With B2GP-PLYP-D3(BJ)//ωB97X-D3(BJ), we obtain for the gas-phase dissociative electron attachment e⁻ + PtCpMe3 → PtCpMe2⁻ + CH3 (remark: not checked against measurements) a thermodynamic energy threshold E_thr at 0 K of 0.64 eV.
Calculations on the gas-phase ion-pair formation e⁻ + HfCl3(hmds) → HfCl2(hmds)⁺ (rearranged) + Cl⁻ + e⁻ (hmds: bis(trimethylsilyl)amido) with ωB97M-V//ωB97X-D3(BJ) (remark: not checked against measurements) yield a thermodynamic energy threshold E_thr at 0 K of 7.11 eV.
Calculations on gas-phase Mn(CO)₃⁺ production via e⁻ + Mn(NH₂)(CO)₃ → Mn(CO)₃⁺ + NH₂ + 2e⁻ with B2GP-PLYP-D3(BJ)//ωB97X-D3(BJ) (remark: not checked against measurements) yield a thermodynamic energy threshold E_thr at 0 K of 10.74 eV.
Calculations on the gas-phase ion-pair formation e⁻ + CoCp(CO)(NCMe) → Co(CO)(NCMe)⁺ + Cp⁻ + e⁻ (NCMe: acetonitrile) with PBE0-D3(BJ)//ωB97X-D3(BJ) (remark: not checked against measurements; a ground state's spin is unsure) yield a thermodynamic energy threshold E_thr at 0 K of 6.56 eV.
Calculations on the gas-phase ion-pair formation e⁻ + Mg(OH)(hfac) → Mg(OH)⁺ + hfac⁻ + e⁻ (hfac: hexafluoroacetylacetonato) with ωB97M-V//ωB97X-D3(BJ) (remark: not checked against measurements) yield a thermodynamic energy threshold E_thr at 0 K of 8.73 eV.
With CCSD(T)//ωB97X-D3(BJ), we obtain for the gas-phase dissociative electron attachment e⁻ + MgCp(NCO) → Mg(NCO)⁻ + Cp (remark: not checked against measurements) a thermodynamic energy threshold E_thr at 0 K of 2.00 eV.
With ωB97M-V//ωB97X-D3(BJ), we obtain for the gas-phase dissociative electron attachment e⁻ + CoCp(CO)(OH2) → Co(CO)(OH2)⁻ + Cp (remark: not checked against measurements; a ground state's spin is unsure; spin-contaminated) a thermodynamic energy threshold E_thr at 0 K of 2.86 eV.
With r²SCAN-D4//ωB97X-D3(BJ), we obtain for the gas-phase ion-pair formation e⁻ + Si(OMe)3(dmp) → Si(OMe)2(dmp)⁺ + OCH3⁻ + e⁻ (dmp: 3-dimethylaminopropyl) (remark: not checked against measurements) a thermodynamic energy threshold E_thr at 0 K of 7.14 eV.
With CCSD(T)//ωB97X-D3(BJ), we obtain for the gas-phase dissociative electron attachment e⁻ + TaCl5(OH2) → TaCl4(OH2) + Cl⁻ (remark: not checked against measurements) a thermodynamic energy threshold E_thr at 0 K of 0.14 eV.
Calculations on the gas-phase ion-pair formation e⁻ + GeCl2(NMe2) → GeCl2⁻ + NMe2⁺ (rearranged) + e⁻ with PBE0-D3(BJ)//ωB97X-D3(BJ) (remark: not checked against measurements) yield a thermodynamic energy threshold E_thr at 0 K of 5.66 eV.
With ωB97M-V//ωB97X-D3(BJ), we obtain for the gas-phase dissociative ionization e⁻ + MgCp(vinyl) → Mg(vinyl)⁺ + Cp + 2 e⁻ (remark: not checked against measurements) a thermodynamic energy threshold E_thr at 0 K of 10.29 eV.
With PBE0-D3(BJ)//ωB97X-D3(BJ), we obtain for the gas-phase ion-pair formation e⁻ + BCl2(hmds) → BCl2⁻ + hmds⁺ (rearranged) + e⁻ (hmds: bis(trimethylsilyl)amido) (remark: not checked against measurements) a thermodynamic energy threshold E_thr at 0 K of 9.92 eV.
With ωB97M-V//ωB97X-D3(BJ), we obtain for the gas-phase dissociative electron attachment e⁻ + Pt(CO)2(NCMe) → Pt(CO)(NCMe)⁻ (rearranged) + CO (NCMe: acetonitrile) (remark: not checked against measurements) a thermodynamic energy threshold E_thr at 0 K of 0.20 eV.
Calculations on the gas-phase ion-pair formation e⁻ + AlMe2(dmae) → AlMe2⁻ + dmae⁺ (rearranged) + e⁻ (dmae: 2-dimethylaminoethoxo) with CCSD(T)//ωB97X-D3(BJ) (remark: not checked against measurements) yield a thermodynamic energy threshold E_thr at 0 K of 9.66 eV.
With ωB97M-V//ωB97X-D3(BJ), we obtain for the gas-phase dissociative ionization e⁻ + SiBr(NMe2)3 → SiBr(NMe2)2 + NMe2⁺ (rearranged) + 2 e⁻ (remark: not checked against measurements) a thermodynamic energy threshold E_thr at 0 K of 9.99 eV.
Calculations on the reaction NbCl₅(C₂H₄)(g) + e⁻ → NbCl₅⁻(g) + C₂H₄(g) with ωB97M-V//ωB97X-D3(BJ) (remark: not checked against measurements) yield a thermodynamic energy threshold E_thr at 0 K of -3.16 eV.
With CCSD(T)//ωB97X-D3(BJ), we obtain for the gas-phase dissociative electron attachment e⁻ + PMe2(NHtBu) → PMe(NHtBu)⁻ + CH3 (remark: not checked against measurements) a thermodynamic energy threshold E_thr at 0 K of 2.41 eV.
With r²SCAN-D4//ωB97X-D3(BJ), we obtain for the gas-phase dissociative ionization e⁻ + SnH3(NMe2) → SnH3 + NMe2⁺ (rearranged) + 2 e⁻ (remark: not checked against measurements) a thermodynamic energy threshold E_thr at 0 K of 8.25 eV.
Calculations on the reaction Mn(SiH₃)(CO)₄(g) + e⁻ → Mn(SiH₃)(CO)₃⁻(g) + CO(g) with r²SCAN-D4//ωB97X-D3(BJ) (remark: not checked against measurements; the double hybrid and the other functionals disagree; a ground state's spin is unsure) yield a thermodynamic energy threshold E_thr at 0 K of -0.36 eV.
Calculations on the gas-phase dissociative ionization e⁻ + CoCp(CO)(thf) → Co(CO)(thf) + Cp⁺ + 2 e⁻ (thf: tetrahydrofuran) with r²SCAN-D4//ωB97X-D3(BJ) (remark: not checked against measurements; a ground state's spin is unsure) yield a thermodynamic energy threshold E_thr at 0 K of 11.08 eV.
Calculations on the gas-phase ion-pair formation e⁻ + Ti(NMe2)2 → Ti(NMe2)⁻ + NMe2⁺ (rearranged) + e⁻ with B2GP-PLYP-D3(BJ)//ωB97X-D3(BJ) (remark: not checked against measurements) yield a thermodynamic energy threshold E_thr at 0 K of 8.67 eV.
Calculations on the gas-phase ion-pair formation e⁻ + La(iPr-fmd)3 → La(iPr-fmd)2⁺ + iPr-fmd⁻ + e⁻ (iPr-fmd: N,N'-diisopropylformamidinato) with B2GP-PLYP-D3(BJ)//ωB97X-D3(BJ) (remark: not checked against measurements) yield a thermodynamic energy threshold E_thr at 0 K of 7.15 eV.
Calculations on the gas-phase dissociative electron attachment e⁻ + SiCl2(thf) → SiCl(thf) + Cl⁻ (thf: tetrahydrofuran) with CCSD(T)//ωB97X-D3(BJ) (remark: not checked against measurements) yield a thermodynamic energy threshold E_thr at 0 K of 0.91 eV.
With r²SCAN-D4//ωB97X-D3(BJ), we obtain for the gas-phase ion-pair formation e⁻ + Mg(SiMe3)2 → Mg(SiMe3)⁺ + SiMe3⁻ + e⁻ (remark: not checked against measurements) a thermodynamic energy threshold E_thr at 0 K of 7.24 eV.